DFT results

Calculations on FeF₃ (iron(III) fluoride) (P6/mmm, No. 191) with r²SCAN+U yield a total magnetic moment per atom of 0.00 μB/atom.
With r²SCAN+U, we obtain for Cr₃WO₆ (R3̄, No. 148) a misfit strain for the best symmetry-preserving match to Ni(111) of 1.3 %, a minimum matching area on Ni(111) within 2% lattice mismatch of 21 Å², a lattice mismatch strain with Ni(111) for the best simple match that retains symmetry of 1.3 % and a misfit strain for the best simple lattice match to Ni(111) of 1.3 %.
Calculations on Mn₆NiZnSn (Imm2, No. 44) with DFT-r2SCAN yield a largest atom-resolved magnetic moment of 3.67 Bohr magnetons, a saturation magnetization of 0.00 T, a magnitude of the spin polarisation of the Fermi-level density of states of 0.0 % and an energy of the lowest non-ferromagnetic order relative to the ferromagnetic state of -144 meV per magnetic atom.
Calculations on CuMnCl₄ (I4̄m2, No. 119) with r²SCAN+U yield a ρ_calc of 3.23 g/cm^3 and a density of states at the Fermi level of 0.179 per eV per atom.
With DFT-r2SCAN, we obtain for Mn4Ir2TlTe2 (I4/mmm) a ΔE_f of -0.43 eV/atom.
Calculations on Mn₂BeAl (Fm3̄m, No. 225) with DFT-r2SCAN yield a ρ_calc of 4.88 g/cm^3, a formation energy ΔE_cp relative to the most competing phases of 119 meV atom⁻¹, a cohesive energy (E_coh) of 3.60 eV/atom and a density of states at the Fermi level of 0.46 per eV per atom.
With DFT-r2SCAN, we obtain for Heusler TiMnCo2 (Fm-3m) a largest atom-resolved magnetic moment of 3.35 Bohr magnetons, a saturation magnetization of 1.17 T, a magnitude of the spin polarisation of the Fermi-level density of states of 84 % and an energy of the lowest non-ferromagnetic order relative to the ferromagnetic state of 122 meV per magnetic atom.
With DFT-PBEsol, we obtain for Pr₂CBr (P6₃/mmc, No. 194) an interfacial work of adhesion W_a to (0001)-oriented magnesium, computed with the PBEsol functional of 1.22 J/m^2.